DFT results

Compound & Symmetry & System & lab value & Functional & Remark & Result \\
\hline
W2Se3Te & R3m & - & - & rVV10 & - & density 8.963 g/cm³; mean distance to the nearest neighbour 2.610 Å; lattice constant a 3.414 Å; lattice constant c 40.31 Å; mean distance from the W site to its 6 nearest neighbours 2.625 Å \\
hexagonal MnFe3 intermetallic & No. 194 & - & - & DFT-PBEsol & doubtful & volume 10.0 Å³/atom \\
tetragonal Hf5MoRu4 intermetallic & No. 123 & - & - & DFT-HSE06 & - & formation energy -0.79 eV/atom \\
monoclinic Bi2 Sb1 Sc6 Te3 & No. 12 & -4.5% biaxial strain in the (001) plane, other dimensions held & - & PET-MAD-S 1.6 (machine-learned potential) & - & energy relative to the unstrained cell 48.80 meV/atom; mean in-plane stress, positive in tension -7.318 GPa \\
Ca3Ag2Sn & P4/mmm & on the lattice of Ca3Ag2Ga & - & DFT-r2SCAN & - & calculated band gap 0.00 eV \\
cubic H6 In1 Sb1 & No. 225 & - & - & DFT-PBEsol & - & formation energy 0.35 eV/atom \\
monoclinic C1 In6 N2 & No. 12 & - & - & MACE-MPA-0 (machine-learned potential) & without LO-TO splitting & highest zone-center phonon frequency 370 cm-1 \\
monoclinic Cu2 Mg1 S2 Se1 Si1 Te1 & No. 9 & - & - & PET-OMat-S (machine-learned potential) & - & highest zone-centre vibration of the computed cell 388.9 cm⁻¹; energy relative to the Cm order with 67% unlike pairs 121.3 meV/atom \\
hexagonal PdZn2Al intermetallic & No. 194 & - & - & WC & - & density of states within about 0.2 eV of the Fermi level 0.232 states/eV per atom \\
SrPtGa6 & P4/mmm & - & - & MS-PBEl & - & formation energy -0.53 eV/atom \\
orthorhombic Li2LaRh intermetallic & No. 63 & - & - & PET-MAD-S 1.6 (machine-learned potential) & - & lowest optical phonon at the zone centre (negative if imaginary) 40.59 cm⁻¹ \\
tetragonal ordered Sr0.5Ca0.5Se2 & No. 123 & - & - & DFT-PBEsol & - & volume 27.5 Å³/atom \\
rhombohedral KNbO3 & R3m & -1% biaxial strain in the (10-10) plane & - & DFT-PBEsol & - & energy relative to the unstrained cell 1.652 meV/atom; mean in-plane stress, positive in tension -2.219 GPa \\
CrTa4NbB6 & P2/m & - & - & PBEsol+DMFT & - & largest lasting moment of a d shell in the paramagnet 0.345 μB; largest instantaneous moment of a d shell 1.908 μB; mass enhancement of the quasiparticles 1.152 \\
SrHfSn2O6 & F-43m & - & - & MACE-MPA-0 (machine-learned potential) & without LO-TO splitting & highest zone-center phonon frequency 788 cm-1 \\
orthorhombic Se2 Si1 & No. 20 & - & Se2 Si1 (Ibam): density 3.65 g/cm³ & rVV10 & - & lattice constant a 5.549 Å; lattice constant b 11.54 Å; lattice constant c 10.75 Å; density 3.591 g/cm³; mean distance to the nearest neighbour 2.320 Å; shortest distance from Si to another atom 2.308 Å \\